Calculated properties

When monoclinic Hf0.5Zr0.5O2 (P21/c) missing 1.56% of its O atoms, with the resulting vacancies uncompensated (coherent with the (001) plane of the polar phase at +2% biaxial strain, in its own most stable orientation, one SQS supercell (Hf16Zr16O63)) is calculated with r2SCAN+rVV10 (remark: not checked against measurements), the shortest edge of the pseudocubic cell is 5.134 Å, the middle edge of the pseudocubic cell is 5.140 Å and the longest edge of the pseudocubic cell is 5.354 Å.
We ran r2SCAN+rVV10 on antipolar orthorhombic (Pbca) Hf0.5Zr0.5O2 with Ce on 37.5% of the cation sites (stress-free, one quasi-random Ce12Hf10Zr10O64 cell) and found that its shortest edge of the pseudocubic cell is 5.213 Å, its middle edge of the pseudocubic cell is 5.223 Å and its longest edge of the pseudocubic cell is 5.333 Å.
We ran DFT-r2SCAN on orthorhombic HfO2 (Pbcn, nonpolar) with cation substitution levels of 6.25% Al and 3.12% Si and a compensating O-site vacancy fraction of 1.56% (σ = 0, single SQS configuration, Hf29Al2SiO63) (remark: not checked against measurements) and found that its shortest edge of the pseudocubic cell is 4.872 Å, its middle edge of the pseudocubic cell is 5.162 Å and its longest edge of the pseudocubic cell is 5.651 Å.
We ran DFT-PBEsol on antipolar orthorhombic (Pbca) ZrO2 doped with 6.25 cat.% Si (coherent with the (111) plane of the polar phase at -3% biaxial strain, in its own most stable orientation, one SQS supercell (Zr30Si2O64)) (remark: not checked against measurements) and found that its shortest edge of the pseudocubic cell is 4.969 Å, its middle edge of the pseudocubic cell is 5.027 Å and its longest edge of the pseudocubic cell is 5.177 Å.
We ran r2SCAN+rVV10 on Pca2₁ HfO2 with 6.25% Si on the cation sites (coherent with the (111) plane of the polar phase at 0% biaxial strain, in its own most stable orientation, one SQS supercell (Hf30Si2O64)) (remark: not checked against measurements) and found that its shortest edge of the pseudocubic cell is 4.980 Å, its middle edge of the pseudocubic cell is 5.008 Å and its longest edge of the pseudocubic cell is 5.282 Å.
When Be-doped tetragonal (P42/nmc) Hf0.5Zr0.5O2 with Be on 3.12% of cation sites and compensating vacancies on 1.56% of O sites (coherent with the (001) plane of the polar phase at +2% biaxial strain, in its own most stable orientation, one SQS supercell (Zr16Hf15BeO63)) is calculated with DFT-PBEsol (remark: not checked against measurements; the tetragonal cell is distorted, and is tetragonal only on average), the shortest edge of the pseudocubic cell is 5.110 Å, the middle edge of the pseudocubic cell is 5.133 Å and the longest edge of the pseudocubic cell is 5.342 Å.
We ran r2SCAN+rVV10 on P21/c HfO2 with 3.12% of the cations replaced by Ca, charge-balanced by O vacancies at 1.56% site concentration (coherent with the (001) plane of the polar phase at 0% biaxial strain, in its own most stable orientation, one SQS supercell (Hf31CaO63)) (remark: not checked against measurements) and found that its shortest edge of the pseudocubic cell is 5.021 Å, its middle edge of the pseudocubic cell is 5.235 Å and its longest edge of the pseudocubic cell is 5.260 Å.
When Al-W co-doped m-ZrO2 (P21/c), 6.25 cat% Al and 3.12 cat% W (σ = 0, single SQS configuration, Zr29Al2WO64) is calculated with r2SCAN+rVV10 (remark: not checked against measurements), the shortest edge of the pseudocubic cell is 5.112 Å, the middle edge of the pseudocubic cell is 5.160 Å and the longest edge of the pseudocubic cell is 5.326 Å.